r²SCAN predicts that Ti3CuO (No. 63) has a resistivity rise at 300 K of 0.37 % per K, a resistivity at 77 K of 13 μΩ cm, a resistivity of 8nm wire along best of three axes at 300 K of 53 μΩ cm, a current weighted mean free path at 300 K of 2.0 nm, a Drude lifetime at 300 K of 6.7 fs and an electronic thermal conductivity by Wiedemann Franz at 300 K of 8.3 W/(m K).

r²SCAN predicts that Rh2B (No. 62) has a resistivity rise at 300 K of 0.37 % per K, a resistivity at 77 K of 10 μΩ cm, a resistivity of 8nm wire along best of three axes at 300 K of 69 μΩ cm, a current weighted mean free path at 300 K of 2.3 nm, a Drude lifetime at 300 K of 7.1 fs and an electronic thermal conductivity by Wiedemann Franz at 300 K of 12 W/(m K).

PBEsol with spin–orbit coupling predicts that Nb4AuIn (No. 65) has a resistivity rise at 300 K of 0.36 % per K, a resistivity at 77 K of 3.3 μΩ cm, a resistivity of 8nm wire along best of three axes at 300 K of 29 μΩ cm, a current weighted mean free path at 300 K of 5.9 nm, a Drude lifetime at 300 K of 9.1 fs and an electronic thermal conductivity by Wiedemann Franz at 300 K of 32 W/(m K).

r²SCAN gives Nb4AlC3 (P63/mmc) a resistivity rise at 300 K of 0.43 % per K, a resistivity at 77 K of 4.0 μΩ cm, a resistivity of 8nm wire along best of three axes at 300 K of 53 μΩ cm, a current weighted mean free path at 300 K of 5.6 nm, a Drude lifetime at 300 K of 12 fs and an electronic thermal conductivity by Wiedemann Franz at 300 K of 17 W/(m K).